Calculated properties

Within HSE06, S2Se2VW in P-6m2, #187 is found to have a calculated least direct gap of 1.27 eV and a calculated band gap with spin-orbit coupling of 0.71 eV.
Ac2C2N4O in C2/c, #15 was studied in HSE06, where its calculated least direct gap equals 5.10 eV, its calculated band gap with spin-orbit coupling equals 4.77 eV and its calculated least direct gap with spin-orbit coupling equals 5.06 eV.